Computed values

Te substituting for O (Te_{O}) in baddeleyite-type hafnium(IV) oxide (O site, CN = 3 (Hf), d_avg = 2.08 Å, M = 0 μB (q = +2), 1 μB (q = +1)) was studied in HSE06 (remark: it has rearranged away from the named sites; one charge is never the lowest (negative U); such barriers missed their lab check, and real ones can be far lower), where its Marcus capture barrier (electron capture at charge +2) equals 0.12 eV.